Calculated properties

According to r²SCAN+rVV10, a single Ga atom adsorbed on Si(111) with a monolayer of Cl (one atop each top-layer Si atom) (remark: may depend on the cell and k-mesh) has a nearest-neighbor Cl distance at the saddle point of the minimum-barrier hop of 2.59 Å, an adatom height at the transition state of the easiest hop, relative to the clean surface's outermost atom of 1.51 Å and a magnitude of the Hirshfeld atomic spin population N↑ − N↓ of the adatom at the easiest hop's saddle point of 0.00 Bohr magnetons.